[LAK] Cs2WBr3I3 (#160) (remark: doubtful: it includes the strain energy of another functional's geometry): formation energy = -1.16 eV atom⁻¹
[SevenNet-l3i5 (machine-learned potential)] CsRbFe4As4 (#65): formation energy = -0.32 eV atom⁻¹
[DFT (LDA)] Cs2TaVS6 (#225) (remark: doubtful: it includes the strain energy of another functional's geometry): formation energy = -1.11 eV atom⁻¹
[DFT-PBEsol] ZrCu (#129): formation energy = -0.13 eV atom⁻¹
[TPSS] Zr2SnGeO8 (#35) (remark: doubtful: it includes the strain energy of another functional's geometry): formation energy = -2.53 eV atom⁻¹
[DFT-PBE] TiCo2Be (#225): formation energy = -0.43 eV atom⁻¹
[DFT-PBE] Y4HfZrSi2O14 (#8): formation energy = -3.35 eV atom⁻¹
[rev-vdW-DF2] V4Se3Te5 (P3m1): formation energy = -0.44 eV atom⁻¹
[AM05] SrAl2TiO6 (#121) (remark: doubtful: it includes the strain energy of another functional's geometry): formation energy = -2.86 eV atom⁻¹
[DFT-PBE] GaAl2P3 (#36), Cmc21 ordering, 56% unlike pairs: formation energy = -0.56 eV atom⁻¹
[DFT-PBE] Sr2MnOsO6 (P4/mmm): formation energy = -1.99 eV atom⁻¹
[PET-MAD-S 1.6+D3(BJ) (machine-learned potential)] Nb4As3P (#5): formation energy = -0.90 eV atom⁻¹
[DFT (LDA)] Sr2LaNbO6 (P4/mmm): formation energy = -3.05 eV atom⁻¹
[DFT-PBE] Li3Ag (#225): formation energy = -0.16 eV atom⁻¹
[DFT-PBEsol] LaYV2O6 (#164), FM spin arrangement: formation energy = -2.80 eV atom⁻¹
[PBE+D3(BJ)] moissanite-6H (silicon carbide), initial space group P63mc, form 2: formation energy = -0.32 eV atom⁻¹ [measured: formation enthalpy = -65.2 kJ/mol, or -0.338 eV/atom (6H, 298 K)]